DFT results

[transition-state theory on ωB97M-V//r²SCAN+rVV10] Cl-covered α-cristobalite SiO2(101) (Cl coverage 4.9 nm⁻²), MoOCl4 adsorbed, 1.63 nm² of surface per supercell (remark: not checked against measurements): log10(k_des/s⁻¹) for molecular desorption at 150 °C = 11.6, log10(k_des/s⁻¹) for molecular desorption at 250 °C = 12.6
[transition-state theory on rev-vdW-DF2//r²SCAN+rVV10] bare TiN(100) slab, Mo(CO)6 adsorbed on a full inhibitor layer of ethanol (bound by EtOH → C2H5O* + ½ H2; 6.7 per nm²), less one molecule per cell,, 1.78 nm² of surface per supercell (remark: not checked against measurements; with estimated vibrations): log10(k_des/s⁻¹) for molecular desorption at 150 °C = 12.4
[transition-state theory on optB88-vdW//r²SCAN+rVV10] clean Cu(111) surface, HfCl4 adsorbed on a full inhibitor layer of phenylphosphonic acid (bound by PhPO3H2 → PC6H6O3* + ½ H2; 4.7 per nm²), 1.48 nm² of surface per supercell (remark: not checked against measurements; with estimated vibrations): log10(k_des/s⁻¹) for molecular desorption at 150 °C = 11.7, log10(k_des/s⁻¹) for molecular desorption at 250 °C = 12.6